We ran r²SCAN with half a core hole on an O atom (of a hydroxyl; neighbours Ga at 2.02 Å (which has 5 O), Zn at 2.07 Å (5 O), In at 2.23 Å (5 O); H at 0.974 Å; 0.97 Å from the defect) at interstitial H (charge +1; as a hydroxyl; nearest metals Zn at 2.6 Å, Ga at 2.7 Å, In at 2.7 Å, Zn at 2.7 Å and Zn at 2.8 Å) in melt-quenched amorphous InGaZnO4 (quench rate 270 K/ps) (remark: such values missed their lab check; a learned potential made the glass) and found that its oxygen K-edge absorption threshold shift ΔE relative to the same atom in the absence of the defect is 2.11 eV and its O K-edge XANES centroid shift (same atom, with defect minus without) is 1.67 eV.